Simulation summary

Q: What does r2SCAN meta-GGA give for Sc4C (scandium carbide) (space group P-3m1, no. 164) (remark: the magnetic order is undecided)?
A: The magnetic moment is 0.28 μB per atom.